Computed values

* HfZrO₄ (HZO) [Pmn2₁]: AM05 (remark: doubtful: it includes the strain energy of another functional's geometry) energy of mixing from HfO2 and ZrO2 in the Pnma structure 0.812 meV/atom
* PdTeSe [P3m1]: r2SCAN formation energy -0.33 eV per atom
* Sr₄Sb₂O [I4mm], under uniaxial strain of +2% in the [001] direction: r2SCAN volume 31.1 Å³ per atom
* LiAgMgSiSe3Te [P1]: GW (G0W0 from HSE06) theoretical smallest direct gap 2.884 eV
* lanthanum copper oxide LaCuO₂ [P6₃/mmc], +1% (0001) biaxial strain, out-of-plane dimension fixed: HSE06 theoretical band gap 3.86 eV
* zirconium iridium bismuth antimonide Zr₂Ir₂BiSb [P-4m2]: r2SCAN formation energy -0.95 eV per atom
* HfNb₂Si₂C₅ [R3m]: PBEsol+DMFT theoretical band gap 0.00 eV
* tantalum tungsten molybdenum arsenide TaWMo₂As₄ [Amm2], cell parameters taken from TaWMo₂P₄: PBEsol density of states within about 0.2 eV of the Fermi level 0.363 states/eV per atom
* barium nickel phosphide BaNi₂P₂ [I4/mmm], +2.4% biaxial strain parallel to (001): PBEsol volume 18.0 Å³ per atom
* strontium hafnium fluoride SrHfF₆ [R-3m]: PET-MAD-S 1.6+D3(BJ) (machine-learned potential) energy relative to the Fm-3m structure 10.81 meV/atom
* Y4Rh3Pd [P4/mmm]: LDA volume 19.1 Å³ per atom
* K₄Pd₂SO₅ [Cm]: r2SCAN (remark: doubtful) mean electron effective mass 4.23 electron masses
* Hf2MoAl3 [R-3m]: PET-OMat-S (machine-learned potential) (remark: without LO-TO splitting) highest zone-center phonon frequency 468 cm⁻¹
* BaCF [C2/m], +2.4% (001) biaxial strain, out-of-plane dimension fixed: PBEsol energy relative to the unstrained cell 8.149 meV/atom, mean in-plane stress, positive in tension 2.459 GPa
* potassium sodium zirconium chloride KNaZrCl₆ [I-4]: r2SCAN+D3(BJ)-ATM volume 26.5 Å³ per atom
* Ba₂Sc₂P₂C [I4/mmm]: PBEsol (remark: without LO-TO splitting) highest zone-center phonon frequency 446 cm⁻¹